Simulation summary

- AlH2Cp adsorbed on Al/Ru-terminated RuAl(110): rev-vdW-DF2 (remark: this method missed its lab check; an adsorbate's ring lies on the surface, and has nearly left its metal) formation energy (against AlH2Cp(g)) -4.31 eV, reaction energy of formation from solid aluminum, gaseous CH4 and gaseous H2 2.27 eV
- SiH2I adsorbed on Si-terminated MnP-type RhSi(011) (axes b < a < c) precovered with 4.4 PF3 per nm², surface cell area 1.58 nm²: rev-vdW-DF2 (remark: this method missed its lab check on clean surfaces) formation energy relative to SiH4(g), HI(g) and H2(g) -0.96 eV, change in adsorbate binding energy from the clean surface (positive = weakened, negative = strengthened) 1.36 eV
- O_i near the SiO2/GaN interface, both polar faces of GaN, 6.2 Å into the amorphous SiO2 from interface 1, the Ga face, (0001), of GaN against SiO2, bonded to 1 O + 1 Si at charge +1, bonded to 1 Ga + 1 Si at charge -2, Fermi level at the VBM of GaN, against O2 molecules: r²SCAN (remark: one site in one model; its depth differs with its charge; not checked against measurements) formation energy of the +1 charge state 2.10 eV, formation energy of the -1 charge state 2.05 eV, formation energy of the -2 charge state 4.16 eV
- a-La2O3/a-HfO2 interface with a nearby oxygen vacancy, interface 1, depth 5.4 Å into a-HfO2, first shell of 3 Hf, Fermi energy at the a-La2O3 VBM, molecular O2 as reference: HSE06 (remark: one site in one model; not converged with the cell's size; a lower structure may be missing; not checked against measurements) formation energy of the +2 charge state -1.77 eV
- OH adsorbed on the (211) face of rhodium with an existing adlayer of 1.7 EtCp/nm², surface cell area 1.78 nm²: rev-vdW-DF2 (remark: this method missed its lab check on clean surfaces) ΔEf [H2O(g)/H2(g) reference] -0.57 eV
- MoO adsorbed on Si-terminated Mo3Si(110) precovered with 14.8 Si per nm², 1.35 nm² cell: RPBE//rev-vdW-DF2 (remark: the same calculation in rev-vdW-DF2 missed its lab check on clean surfaces; the surface itself rearranges; an adsorbed state may be short-lived; the layer has a lower arrangement that the search missed) reaction energy of formation from solid molybdenum, gaseous H2O and gaseous H2 -0.23 eV, change in adsorbate binding energy from the clean surface (positive = weakened, negative = strengthened) -0.34 eV
- an O vacancy near the interface of amorphous Y2O3 on amorphous SiO2, 2.7 Å into the amorphous Y2O3 from interface 1, at a site bonded to 4 Y, Fermi level at the VBM of amorphous Y2O3, against O2 molecules: HISS (remark: one site in one model; not checked against measurements) formation energy of the 0 charge state 6.66 eV, formation energy of the -1 charge state 11.65 eV
- Ti(NH3)CpCl adsorbed on N/Ti-terminated TiN(100): rev-vdW-DF2 (remark: this method missed its lab check) ΔEf (vs. Ti(s), CH4(g), HCl(g), NH3(g), H2(g)) 1.63 eV
- cyclo[C(CH)CCCHCH(O)]* on Ir(100): optB88-vdW//rev-vdW-DF2 (remark: the same calculation in rev-vdW-DF2 missed its lab check) formation energy relative to CH4(g), H2O(g) and H2(g) 7.47 eV
- H* on Ru(0001) with 2.9 pre-adsorbed CH2CHCH2* per nm², surface cell area 1.02 nm²: rev-vdW-DF2 (remark: this method missed its lab check on clean surfaces) ΔE_form, H2(g) reference -0.59 eV, change in adsorbate binding energy from the clean surface (positive = weakened, negative = strengthened) 0.03 eV
- oxygen interstitial in low-density a-InGaZnO4 with a density of 5.53 g cm⁻³, at a site where it rests at charge 0 as a peroxide ion, with O bonded to Zn at 2.00 Å, In at 2.16 Å, and O bonded to Zn at 2.06 Å, Zn at 2.11 Å, In at 2.28 Å, Fermi level at the conduction band minimum, against ½O2: HSE06 (remark: a learned potential made the glass; not checked against measurements, and a related check on crystals missed; a single hole may be bound too weakly; one site in one model) energy required to form the defect in charge state -1 0.28 eV
- F interstitial in amorphous In-Zn-O (In:Zn = 2:1), site where it relaxes to a fluoride ion in the -1 charge state, d(F–Zn) = 2.16 Å, d(F–In) = 2.25, 2.35 Å, EF = EC, μ_F = ½E(F2): DD-PBE0 (remark: a learned potential made the glass; not checked against measurements; one site in one model; includes a lasting rearrangement of the glass) energy required to form the defect in charge state -1 -3.26 eV